Calculated properties

Ac3 S2 Sn1 in Pmma by r²SCAN → magnetization M 0.00 μ_B/atom
CaSbS2F in P4/nmm by vdW-DF3-opt2 → magnetization M 0.00 μ_B/atom
B1 Ca2 H1 N2 in P2₁/m by r²SCAN → magnetization M 0.00 μ_B/atom
Be1 Mg15 O16 in R3m by r2SCAN0 → magnetization M 0.00 μ_B/atom
Ni2Cu2Zn3 in I4/mmm by r²SCAN → magnetization M 0.00 μ_B/atom
Mg4Cd3Se2S5 in I-4m2 by r²SCAN → magnetization M 0.00 μ_B/atom
Li2In in Cmcm by r²SCAN → magnetization M 0.00 μ_B/atom
Ba4 Ge1 P4 in P4̄3n by r2SCAN+rVV10 → magnetization M 0.00 μ_B/atom